compound & case & functional & remark & enthalpy relative to the separated reactants at 298 K [kJ/mol] \\
\hline
reactant complex of the gas-phase abstraction Al(CH3CH(CH3)O)(CH3)2 + O → Al(CH3C(CH3)O)(CH3)2 + OH & spin multiplicity 3 & PW6B95-D3(BJ)//ωB97X-D3(BJ) & not checked against measurements & -154.7 \\
pre-reactive complex of the gas-phase protonolysis reaction Sn(N(CH$_3$)$_2$)4 + N$_2$H$_4$ -> Sn(N(CH$_3$)$_2$)3(NH$_2$NH) + HN(CH$_3$)$_2$ & spin multiplicity 1 & r2SCAN-D4//ωB97X-D3(BJ) & not checked against measurements & -29.9 \\
product complex of the gas-phase reaction CoCp(CO)2 + SiF(OSiH3)3 → CoF(CO)2 + Si(OSiH3)3(cyclo[CHCHCHCHCH]) & singlet; second reactant: a molecular model of a fluoride; surface modeled: silica & PBE0-D3(BJ)//ωB97X-D3(BJ) & not checked against measurements & 175.7 \\
the reactant complex of the gas-phase protolysis ScBr3 + PH3 → Sc(PH2)Br2 + HBr & singlet & PBE0-D3(BJ)//ωB97X-D3(BJ) & not checked against measurements & -97.1 \\
reactant complex of the gas-phase abstraction Ni(Me-amd)2 + OH → Ni(CH3NC(CH2)NCH3)(Me-amd) + H2O & doublet; Me-amd: N,N'-dimethylacetamidinate & PW6B95-D3(BJ)//ωB97X-D3(BJ) & not checked against measurements & -150.7 \\
the product complex of the gas-phase silylation TaH3Cp2 + SiH4 → TaH3(SiH3)Cp + CpH & singlet & PBE0-D3(BJ)//ωB97X-D3(BJ) & not checked against measurements & 42.9 \\
pre-reactive complex for the protonolysis reaction TaI$_5$ + CH$_3$CH$_2$OH → Ta(CH$_3$CH$_2$O)I$_4$ + HI in the gas phase & spin multiplicity 1 & r2SCAN-D4//ωB97X-D3(BJ) & not checked against measurements & -72.7 \\
pre-reaction complex of the gas-phase oxygen-atom transfer IrCl(CO)$_2$ + N$_2$O → IrOCl(CO)$_2$ + N$_2$ & spin multiplicity 1 & PBE0-D3(BJ)//ωB97X-D3(BJ) & not checked against measurements; strong spin-orbit coupling is left out & -40.3 \\
pre-reactive complex of the gas-phase protonolysis reaction Ta(N(CH$_3$)$_2$)5 + HCOOH -> Ta(N(CH$_3$)$_2$)4(HCOO) + HN(CH$_3$)$_2$ & spin multiplicity 1 & PW6B95-D3(BJ)//ωB97X-D3(BJ) & not checked against measurements & -34.6 \\
reactant complex of the gas-phase insertion ScCp2Cl + SiCl2 → Sc(SiCl3)Cp2 & spin multiplicity 1 & PBE0-D3(BJ)//ωB97X-D3(BJ) & not checked against measurements & -120.9 \\
intermediate formed when MoO$_2$Br$_2$ undergoes gas-phase ligand exchange with TiCl$_4$ to yield MoO$_2$BrCl and TiBrCl$_3$ & singlet state, after bond formation but before bond cleavage & PW6B95-D3(BJ)//ωB97X-D3(BJ) & not checked against measurements & 21.7 \\
the reactant complex of the gas-phase protolysis W(CH3)5(NH2) + NH3 → W(CH3)4(NH2)2 + CH4 & singlet & PW6B95-D3(BJ)//ωB97X-D3(BJ) & not checked against measurements & -34.6 \\